First-principles data

Crystal & Symmetry & System & Theory & Remark & Result \\
\hline
LiYMgTe$_3$ & P6$_3$22 & - & r²SCAN+rVV10 & - & mean surface energy of the equilibrium shape 0.61 J/m²; share of the equilibrium shape on its main form of face 50 %; flatness of the equilibrium shape 1; elongation of the equilibrium shape 1.08; sphericity of the equilibrium shape 0.96; formation energy of a 5 nm particle -1.195 eV per atom \\
Ca2ErTaO6 & R3 & - & r²SCAN, of the electrons alone, at long wavelengths & - & birefringence 0.085; refractive index 1.936 \\
Na$_3$BiO$_3$ & I-43m & - & r2SCAN meta-GGA & - & energy of formation -1.56 eV/atom \\
ZnSc$_{11}$N$_{12}$ & Cmmm & slab: large & RPBE & −1.64 eV on another face & adsorption energy of H less that of Cl by RPBE -1.25 eV \\
La$_3$IrO$_7$ & Cmcm & - & r2SCAN meta-GGA & - & energy of formation -2.86 eV/atom \\
Mg9S8Cl14 & P-1 & - & r2SCAN meta-GGA & - & bulk modulus 19 GPa \\
Ba$_2$GeSi & Amm2 & - & r²SCAN+rVV10 & - & volume 31.7 Å³/atom \\
CsTi15AlSn4Bi4 & Amm2 & - & r²SCAN+rVV10 & - & density 6.55 g/cm³; cohesive energy 4.42 eV/atom; states at Fermi level 0.72 per eV per atom \\
Bi$_2$Ge$_2$S$_5$ & P-3m1 & - & r²SCAN+rVV10 & - & bulk modulus 42 GPa \\
YCuMg$_3$S$_5$ & C2/m & - & HSE06 hybrid DFT & - & calculated least direct gap 2.74 eV \\
AlZr2O4(AsO4) & I-4 & - & r2SCAN meta-GGA & - & mean surface energy of the equilibrium shape 1.32 J/m²; share of the equilibrium shape on its main form of face 68 %; flatness of the equilibrium shape 1; elongation of the equilibrium shape 1.1; sphericity of the equilibrium shape 0.93; formation energy of a 5 nm particle -2.824 eV per atom \\
Mn2As2O7 & C2/c & (110) surface, slab: large & learned potential, on a structure that it relaxed and DFT didn't & - & adsorption energy of H by a learned potential, on a structure that it relaxed and DFT didn't 0.34 eV \\